First-principles data

1. C₃NH₅Br in P-1, no. 2, nanosheet, 2-layer: optPBE-vdW ionization potential 6.9 eV
2. BNbO4 in F-43m, (110) surface, 13.4 Å film: HISS+SOC ionization potential 8.1 eV
3. Te₂Se in P6₃mc, no. 186, nanosheet, 2-layer: HISS+SOC (remark: doubtful) ionization potential 6.1 eV
4. Rb₂CuCl₂Br₂(0 0 1) surface in Cmce, no. 64, 10.7 Å thick film: DFT (r2SCAN) ionization potential 6.3 eV
5. Rb₂MnHgCl₆(11-20) surface in R-3, no. 148, 10.9 Å thick film: r²SCAN+rVV10 (remark: not the ground state) ionization potential 6.3 eV
6. CuTa₂O₆ (copper(II) tantalate) in P-1, no. 2, (0 0 1) facet, 17.8 Å thick film: r²SCAN+D3(BJ)-ATM (remark: not the ground state) ionization potential 5.3 eV
7. Zn2NBr in Pna21, (100) surface, 9.3 Å film: SOGGA ionization potential 5.6 eV
8. RbK5As2 in P3m1, (11-20) surface, 11.5 Å film: HSEsol ionization potential 2.5 eV